Q: What does r2SCAN+rVV10 give for SnBi [Imm2]?
A: The V/N is 30.4 Å³/atom.

Q: What does r2SCAN give for AgTi6S12 [C2/m]?
A: The V/N is 20.3 Å³/atom.

Task: estimate the r2SCAN result for Ga2GeS [I-42d, no. 122].
Answer: V/N 22.1 Å³/atom

Task: estimate the r2SCAN result for CaPt3Si [I4mm, no. 107].
Answer: V/N 17.8 Å³/atom

Q: What does r2SCAN+U give for ThV2O6 [C2/m, no. 12]?
A: The V/N is 12.3 Å³/atom.

Q: What does r2SCAN give for ZrCo4As2 [P4_2/mnm, no. 136]?
A: The V/N is 13.3 Å³/atom.

Q: What does r2SCAN+U give for Ba3ScPu2O9 [P3m1, no. 156]?
A: The V/N is 15.9 Å³/atom.

Task: estimate the r2SCAN+rVV10 result for KMgAsSe3 [P2_1/m, no. 11].
Answer: V/N 27.6 Å³/atom

Q: What does r2SCAN give for BaZn2Ga6 [P4/mmm, no. 123]?
A: The V/N is 20.2 Å³/atom.

Task: estimate the r2SCAN+rVV10 result for Cu2PdSiTe4 [I-42m, no. 121].
Answer: V/N 25.7 Å³/atom

Q: What does r2SCAN+U give for RbCe2O4 [Cmcm, no. 63]?
A: The V/N is 17.6 Å³/atom.

Task: estimate the r2SCAN result for Mn2Ni3Rh3 [Pmmm].
Answer: V/N 12.6 Å³/atom